Simulation summary

Compound & Symmetry & Case & Theory & Remark & Result \\
\hline
polar orthorhombic hafnium(IV) oxide & Pca21 & vacant O site adjacent to S replacing O, in the lowest form on its migration path & r2SCAN meta-GGA & a rival form or path lies close; not checked against measurements & lowest principal value of the elastic dipole (positive if it expands the crystal) (charge +2, Fermi level at the valence band top) 9.6 eV; middle principal value of the elastic dipole (positive if it expands the crystal) (charge +2, Fermi level at the valence band top) 19.6 eV; highest principal value of the elastic dipole (positive if it expands the crystal) (charge +2, Fermi level at the valence band top) 24.5 eV \\
4H-SiC & P63mc & P on Si's site next to interstitial O, in its lowest form at each charge & DD-r²SCAN & not checked against measurements & lowest principal value of the elastic dipole (positive if it expands the crystal) (charge -1, Fermi level at the valence band top) 7.4 eV; middle principal value of the elastic dipole (positive if it expands the crystal) (charge -1, Fermi level at the valence band top) 9.9 eV; highest principal value of the elastic dipole (positive if it expands the crystal) (charge -1, Fermi level at the valence band top) 14.2 eV \\